DFT results

AlCl adsorbed on the α-cristobalite SiO2 (101) surface (4.9 single silanols nm⁻²), molecularly adsorbed at 0.61 per nm² / r²SCAN+rVV10 (remark: at best metastable, as a reacted form is lower in r2SCAN+rVV10) / slab deformation energy 0.25 eV / energy cost of distorting the adsorbate from its free geometry to its adsorbed geometry 0.04 eV / adsorbate-slab interaction energy, excluding deformation energies -1.03 eV / nonlocal dispersion contribution to the adsorption energy -0.15 eV / ΔZPE of adsorption 0.03 eV / top harmonic vibrational wavenumber of the adsorbate 412 cm-1
CH2F2/cubic TaN(100) adsorption system (bare surface, distorted), molecularly adsorbed at 0.65 per nm² / r²SCAN+rVV10 (remark: the thin slab distorts; the surface is metastable, as it has a lower form) / slab deformation energy 0.02 eV / energy cost of distorting the adsorbate from its free geometry to its adsorbed geometry 0.02 eV / adsorbate-slab interaction energy, excluding deformation energies -0.66 eV / nonlocal dispersion contribution to the adsorption energy -0.26 eV / ΔZPE of adsorption 0.04 eV / top harmonic vibrational wavenumber of the adsorbate 3170 cm-1